First-principles data

RPBE//r2SCAN+rVV10 gives the etch step (*O)2SnF2 + HF(g) → (*O)SnF3···*OH (HF adding across the Sn-O back bond; once the site has reacted with 1 HF; Sn in place of the reacting Si atom; the site also has a dative bond to *OH) on α-cristobalite SiO₂(101) slab terminated by 4.9 single Si–OH groups per nm² of surface (1.63 nm² slab model) (remark: r2SCAN+rVV10 missed its lab check on barriers) an activation barrier relative to the adsorbed reactants of 0.29 eV, a barrier height relative to the separated reactants of 0.08 eV and a reverse activation energy of 0.46 eV.